DFT results

Q: What does r2SCAN+rVV10 give for aluminum substituting for tantalum in ditantalum pentoxide (space group Pmmn, no. 59) (Al doping level: 25%)?
A: The M_tot per cell is 2 μB and the maximum spin magnetic moment on a single atom is 0.968 μB.

Task: estimate the rev-vdW-DF2 result for Bi1 S1 Sb1 Te2 (space group Cm, no. 8).
Answer: volume per atom 30.6 Å³ per atom

Task: estimate the r²SCAN result for a (10-10) film of Cu1 Rh3 Ti2 (parent-cubic {211} orientation, thickness of about 7 Å, with replacement of the outermost copper by gold).
Answer: electronic DOS in a window of about ±0.2 eV centered on the Fermi energy 0.728 states/eV per atom

Q: What does HSE give for the (010) surface of Sc2BiSbO8 (space group Cmmm) (10.4 Å film) (remark: doubtful: it includes the strain energy of another functional's geometry)?
A: The γ_surf is 0.68 J/m².

Q: What does GGA-PBEsol give for the neutral yttrium vacancy in Al1 Au6 Y1 (space group C2/m, no. 12) (32-site supercell)?
A: The average displacement of first-nearest-neighbor atoms away from the defect site is -0.209 Å and the max. displacement of host atoms is 0.969 Å.

Task: estimate the SG4 result for the (0001) surface of Ir3 Ti1 (space group P6₃/mmc, no. 194) (t_film = 8.8 Å) (remark: doubtful: it includes the strain energy of another functional's geometry).
Answer: γ_surf 2.79 J/m²

Q: What does HSE give for Au2 Ga1 Y3 (space group P4/mmm, no. 123)?
A: The electronic DOS in a window of about ±0.4 eV centered on the Fermi energy is 0.453 states/eV per atom.

Task: estimate the r²SCAN result for the (010) surface of scandium dioxide (space group C2/m, no. 12) (t_film = 6.7 Å).
Answer: ionisation energy 4.96 eV

Q: What does r²SCAN give for a sheet of Sn2NiF6?
A: The calculated max. energy gap near E_F is 3.042 eV and the calculated electronic gap between occupied and empty levels is 3.042 eV.

Q: What does HISS give for the (001) surface of Ir1 Ru1 (space group Pmma, no. 51) (t_film = 9.4 Å) (remark: doubtful: it includes the strain energy of another functional's geometry)?
A: The γ_surf is 3.35 J/m².

Q: What does optB88-vdW give for indium substituting for sodium (site 1 of 2) in C14 Laves phase Na₂Ba (space group P6₃/mmc, no. 194) (1/24 substitution)?
A: The electronic DOS in a window of about ±0.4 eV centered on the Fermi energy is 0.779 states/eV per atom.

Q: What does r2SCAN+rVV10 give for cadmium substituting for nickel in dinickel orthosilicate (space group Fd3̄m, no. 227) (1/8 substitution) (remark: doubtful: it includes the strain energy of another functional's geometry)?
A: The ΔE_sub is 0.70 eV.